{"formula": "In₄NSb₃", "sg": "Pmm2", "xc": "r²SCAN+D3(BJ)-ATM", "volume [Å^3/atom]": 29}
{"formula": "MgGa₂SiN₄", "sg": "I4̄2m", "xc": "r2SCAN", "lattice constant a [angstrom]": 4.538, "c [angstrom]": 8.505, "volumetric mass density [g/cm3]": 4.700, "mean distance to the closest neighbouring atom [angstrom]": 1.841, "shortest center-to-vertex distance in the Si coordination polyhedron [angstrom]": 1.752, "distance from silicon to the furthest atom in its first coordination sphere [angstrom]": 1.752}
{"formula": "ordered Ge₀.₁₂₅Si₀.₈₇₅", "sg": "P4̄m2", "case": "ε_[001] = -4.5%, uniaxial", "xc": "PET-OMAD-S (machine-learned potential)", "volume [Å^3/atom]": 20}
{"formula": "rhombohedral ErOF", "xc": "r²SCAN0", "volume [Å^3/atom]": 13}